1. GaBP2 in R3m, No. 160: PBE+D3(BJ) V/N 15.6 Å^3/atom
2. IrRhAl2 in P4/mmm, No. 123, superlattice with a 1 + 1 repeat: RPBE V/N 13.8 Å^3/atom